Simulation summary

reaction Ti(N(CH3)2)2(HCl)NCl* → Ti(N(CH3)2)2NCl* + HCl* on N/Ti-terminated TiN(100); rev-vdW-DF2 (remark: the barrier may be far too high, as the path may not begin at the reactant's lowest pose; a reactant or product has no intact minimum); breaking Ti-Cl bond distance at the TS: 3.76 Å; imaginary frequency of the transition state (magnitude, rigid slab): 38 cm⁻¹; net Bader charge of the adsorbate at the transition state: -1.10 e; ΔZPE‡ (forward): -0.02 eV
amorphous Si3N4 film surface with NH2 and NH site densities of 4.3 and 4.3 nm⁻², respectively, reaction N-H* + TaCl5 → N-TaCl4* + HCl, 1.16 nm² surface unit cell, gas-phase pressure of 10 Pa; transition-state theory on ωB97M-V//r²SCAN+rVV10 (remark: not checked against measurements; its edge-sharing tetrahedra may be unusually reactive; one patch of a glass that a learned potential made; the adsorbed by-product has given its proton to another atom; the slab has a lower form); E_A (Arrhenius) for volatile product desorption at 250 °C: 0.36 eV; lg(k_des/s⁻¹) for gaseous product desorption, T = 250 °C: 12.6
third transition state in the aqueous cleavage of the Si-N bond of Si(OH)2-NH in the ring Si(OH)2NH(SiH2NH)3 (a cluster model of silicon nitride) by OH⁻, 3 further explicit waters, etchant at 1 mol/L, associative path; at this point: Si-N breaks and 2 H transfers; ωB97M-V/SMD//B3LYP-D4; Wiberg bond index of the Si–N bond to the leaving group: 0.33; intrinsic atomic orbital (IAO) charge on the Si center: 1.81 e; IAO-derived partial atomic charge on the N being displaced: -0.95 e
pristine m-HfO2(001), ordered monolayer of the thiol C12H10S (R-SH → RS* + H*, R = biphenyl-4-yl, H* on a surface anion); BEEF-vdW on rev-vdW-DF2 geometries (remark: not checked against measurements; a small difference, which magnifies errors; at one density or more, includes a rearrangement of the surface); differential reaction energy per molecule from 2.53 to 3.79 molecules/nm² (negative = favorable): -0.4 eV
the gas-phase reaction HfCpBr3 → HfCpBr2 + Br; a collision-limit estimate on r²SCAN-D4//PBE0-D3(BJ) (remark: not checked against measurements); log10(k∞,max/s⁻¹) at 200 °C: -29.1; log10(k∞,max/s⁻¹) at 300 °C: -21.1; log10(k∞,max/s⁻¹) at 400 °C: -15.5
oxygen-deficient Al-doped rutile TiO2 (2 Ti-site Al and 1 O vacancy in 8 f.u.), one SQS supercell relaxed to zero stress, Cm symmetry, parent rutile axes, a ≤ b; PBEsol on r²SCAN+rVV10 geometries (remark: not checked against measurements); ⟨Z*_aa⟩ of O: -2.62 e; avg. O Born effective charge (BEC, bb component): -2.62 e; ⟨Z*_cc⟩ of O: -2.93 e
Al(NMe2)3 adsorbed on Si(100)-(2×1), with one OH and one H on each dimer, and every OH on the same side of the row, intact molecule, surface coverage 0.85 nm^-2; HSE06-D3//r²SCAN+rVV10 (remark: not checked against measurements; counts from the monomer, though the vapour can be largely dimers; at best metastable, as a reacted form is lower in r2SCAN+rVV10); E_slab+ads − E_slab − E_ads,free: -1.56 eV
β-Ga2O3 (C2/m) with Mo on 8.33% of the Ga sites (3.2×10²¹ cm⁻³), periodic array of neutral dopants, site beside 6 O, at the undoped r2SCAN lattice, no spin-orbit coupling; TASK on r²SCAN geometries (remark: not checked against measurements); calculated mean energy of the majority-spin Mo d level in the gap (above the valence band edge): 2.80 eV; calculated bottom of the majority-spin Mo d level in the gap (above the valence band edge): 2.42 eV; calculated top of the majority-spin Mo d level in the gap (above the valence band edge): 3.01 eV; filling of the majority-spin Mo d level in the gap: 100 %; share on Mo of the majority-spin Mo d level in the gap: 80 %
IrSi (Pnma), interstitial N, most stable site, N next to 1 Si and 3 Ir, N taken from N2 gas; r2SCAN meta-GGA (remark: not checked against measurements); solution energy E_sol excluding zero-point energy: 1.76 eV; solution energy E_sol including zero-point energy: 1.80 eV
OSG (SiCOH) with two methyl groups per three Si atoms (modeled as Si27C18O45H54), reaction Si-O + CH3OH → Si-OCH3 + H-O of one molecule with one Si-O bond, one typical bond, r = 1.62 Å, θ(Si–O–Si) = 139°, nearest neighbors of attacked Si: 4 O, of leaving O: 2 Si; PBE0-D3(BJ) on r²SCAN+rVV10 geometries (remark: barely checked against measurements; the glass is a bond-switching model; probably about 0.2 eV too low, to judge by coupled cluster on molecules); reaction barrier measured from the free molecule and the empty glass: 1.43 eV; activation energy relative to the molecule's lowest-energy state next to the bond: 1.91 eV
FeSi-type ruthenium monosilicide (#198), tantalum at an interstitial site; DD-RSH-CAM (remark: an unsure finite-size correction; not converged with the cell's size; a lower state may be missing; spin-orbit coupling matters here, and is left out; less sure for a partly filled d or f shell; a charge may not be stable; the guest may have taken a host atom's site; this method missed its lab check); (+/3+) defect level above the top of the valence band: 0.15 eV; (+/3+) defect level below the bottom of the conduction band: 0.32 eV
bare Pt(111), reaction [C2H4O]H* + MoCl5 → [C2H4O]MoCl4* + HCl at a full inhibitor layer of ethanol (bound by EtOH → C2H5O* + ½ H2; 4.2 per nm²), 1.67 nm² cell, gas at 10 Pa; transition-state theory on rev-vdW-DF2//r²SCAN+rVV10 (remark: not checked against measurements; the reference layer relaxed to a lower form; with estimated vibrations); log₁₀ of the net reaction rate per surface site (s⁻¹) at 250 °C, side reactions ignored: -3.6; log₁₀ of the net reaction rate per surface site (s⁻¹) at 400 °C, side reactions ignored: -3.1; log₁₀ of the net reaction rate per surface site (s⁻¹) at 550 °C, side reactions ignored: -2.7
the reaction NiCp(NO)* → Ni(Cp)* + NO* on Ni/Si-terminated NiSi(111); optB88-vdW//rev-vdW-DF2 (remark: this method puts whole depositions too far uphill); energy change of the surface reaction, each species adsorbed on its own: -0.95 eV
wurtzite Al0.75Sc0.25N alloyed with La at 12.5% of the cation sites, fully relaxed Al30Sc12La6N48 supercell, one special quasi-random structure; DFT (PBEsol); stiffened longitudinal acoustic velocity along c: 7.67 km/s
loss of O⁻ from TeOF3 on gas-phase electron attachment to leave neutral TeF3; PBE0-D3(BJ)//ωB97X-D3(BJ) (remark: not checked against measurements); thermochemical threshold E_th(0 K): 1.55 eV
Al-doped rutile TiO2 with 1 Al replacing Ti and 1 interstitial H per 8 formula units, most energetically favorable configuration examined, (101) film epitaxially constrained to the RuO2 lattice, symmetry P1; DFT (PBEsol) (remark: not checked against measurements; for one orientation of the dopants); lowest zone-center optical phonon frequency of the 25-atom cell without LO-TO splitting: 48 cm⁻¹; highest Γ-point optical phonon frequency (25-atom cell, without LO-TO splitting): 3062 cm⁻¹
gallium nitride (#186), F interstitial at the a+c mixed threading dislocation core, b = 1/3⟨11-23⟩, line direction [0001], slip plane (1-100), lowest-energy core found, one defect every 10.4 Å along the line; r2SCAN meta-GGA; nearest-neighbor distance of F in bulk, q = -1: 1.97 Å; Lowdin charge of F, bulk defect in charge state -1: -0.44 e
Σ17 (410)[001] symmetric tilt grain boundary in CsCl-type RuAl; DFT (PBEsol) (remark: not checked against measurements; a lower structure may exist); interfacial energy of the grain boundary: 1.477 J/m²
gaseous Ti(NMe2)2(OH)2⁺, doublet, cation of: bis(dimethylamido)dihydroxotitanium; ωB97X-D3(BJ); highest net Hirshfeld spin carried by any one N(CH3)2 ligand: 0.79; Hirshfeld spin density on each hydroxide ligand: 0.01
TaHBr4···AlH2Br product complex formed by gas-phase ligand exchange between TaBr5 and AlH3, spin singlet; r²SCAN-D4//ωB97X-D3(BJ) (remark: not checked against measurements); enthalpy relative to the separated reactants at 298 K: -157.4 kJ mol⁻¹
SiH4 on the (0001) surface of ruthenium precovered with 6.9 chlorine atoms per nm², supercell area of 1.02 nm²; rev-vdW-DF2 (remark: it may split as it lands); net Bader charge of the adsorbate: 0.35 e; work-function difference between the surface with and without the adsorbate: 0.29 eV; highest harmonic wavenumber of the adsorbate: 2216 cm⁻¹
borosilicate glass with four B to 15 Si (modelled as Si30B8O72), reaction B-O + NH3 → B-NH2 + H-O of one molecule with one B-O bond, at one 1.36 Å bond picked for a low transition state, with the attacked B bonded to 3 O, and the leaving O to 1 B and 1 Si at an angle of 141° to the bond; rev-vdW-DF2 on r²SCAN+rVV10 geometries (remark: not checked against measurements; the glass is a bond-switching model); energy of the pre-reaction complex relative to the gas-phase molecule and the bare glass: -0.98 eV
bare W(110), MoF6 adsorbed on a full inhibitor layer of acetylacetone (enol) (bound by Hacac → C5H7O2* + ½ H2; 2.7 per nm²), less one molecule per cell,, 1.48 nm² cell, gas at 10 Pa; transition-state theory on rev-vdW-DF2//r²SCAN+rVV10 (remark: not checked against measurements; with estimated vibrations); log10 θ_eq of the intact molecule at 400 °C, neglecting reactions: 0.0
Mg–Re pair (neutral atoms, isolated), state: lowest found, ratio: interaction energy / unscreened nuclear repulsion energy; scalar-relativistic r²SCAN (remark: not checked against measurements; lacks spin-orbit coupling, which matters here); screening function χ at an internuclear separation of 2.6 Å: -5.84e-05